DFT results

When IrSn intermetallic in No. 198 is calculated with DFT-r2SCAN, the rigidity modulus is 47 GPa and the Young's modulus E is 131 GPa.
When KTaN2 in I-42d is calculated with r2SCAN+rVV10, the rigidity modulus is 28 GPa and the Young's modulus E is 74 GPa.
We ran DFT-PBE on ReO2 (rhenium dioxide) in No. 205 and found that its rigidity modulus is 119 GPa and its Young's modulus E is 310 GPa.
We ran r2SCAN+rVV10 on barium scandium fluoride (BaSc2F8) in No. 65 and found that its rigidity modulus is 30 GPa and its Young's modulus E is 76 GPa.